Computed values

| crystal | symmetry | case | method | remark | substitution energy [eV] |
|---|---|---|---|---|---|
| paramelaconite (Cu4O3) | - | bromine-on-oxygen substitution (Br(O)) (site 1 of 2), 1/12 substitution | SevenNet-0 (machine-learned potential) | - | 2.24 |
| ZrTiSe4 | P2/m | Sc substituting for Zr, 1 in 4 | PET-OMat-S (machine-learned potential) | doubtful: it includes the strain energy of another functional's geometry | 0.02 |
| cubic perovskite TlMnCl3 | Pm-3m | Br substituting for Cl, 1 in 18 | GGA-PBEsol | - | 0.39 |
| MgLa3Al2 | P-3m1 | Sr substituting for La (next to 4 Al and 4 Mg), 1 in 18 | r²SCAN | - | 0.51 |
| monoclinic ordered Sn0.4Ge0.2Si0.4 | C2/m, No. 12 | antimony-on-germanium substitution (Sb(Ge)), 1/6 substitution | HSE | doubtful: it includes the strain energy of another functional's geometry | 0.88 |
| rhombohedral Sc3Zn8Al | R3m, No. 160 | tin-on-aluminum substitution (Sn(Al)), 1/4 substitution | SG4 | doubtful: it includes the strain energy of another functional's geometry | 0.00 |
| Fe3CoPtNi3 | P4mm | Li substituting for Ni (next to 4 Fe, 4 Ni and 4 Pt), 1 in 12 | GGA-PBEsol | - | -0.02 |
| hexagonal Mg2LaZn3 | P6/mmm, No. 191 | cadmium-on-magnesium substitution (Cd(Mg)), 1/12 substitution | r²SCAN | - | -0.14 |